Simulation summary

Calculations on interstitial H in SrNH (Pnma) (in the growth that favours it most) with r2SCAN with HSE06 band edges (remark: further charges may be stable) yield a midgap formation energy of 0.63 eV.
Calculations on substitutional La on the Hg site in tetragonal CdHg2MgTe4 (I-42m) (in the growth regime where the defect forms most readily) with r2SCAN+rVV10 with HSE06 band edges yield a midgap formation energy of 1.33 eV.
Calculations on interstitial H in monoclinic O9Te2V2 (P21/c) (in the growth regime where the defect forms most readily) with r2SCAN with HSE06 band edges yield a midgap formation energy of -0.08 eV.
With r2SCAN with HSE06 band edges, we obtain for a Si-on-Cu antisite defect in orthorhombic Cu2S3Si (Cmc21) (in the growth regime where the defect forms most readily) (remark: further charges may be stable) a midgap formation energy of 3.10 eV.
Calculations on interstitial H in tetragonal AgCu2PS4 (I-42m) (in the growth regime where the defect forms most readily) with r2SCAN with HSE06 band edges yield a midgap formation energy of 1.96 eV.
With r2SCAN+rVV10 with HSE06 band edges, we obtain for substitutional F on the Te site in orthorhombic S2Sc2Te (Immm) (in the growth regime where the defect forms most readily) (remark: further charges may be stable) a midgap formation energy of 1.16 eV.
Calculations on substitutional Al on the Mg site in monoclinic Ca2Li4MgN6Si2 (C2/m) (in the growth regime where the defect forms most readily) with r2SCAN with HSE06 band edges yield a midgap formation energy of 1.30 eV.
Calculations on interstitial Al in Al2Mo3O12 (Pbcn) (in the growth that favours it most) with r2SCAN with HSE06 band edges (remark: further charges may be stable) yield a midgap formation energy of 2.40 eV.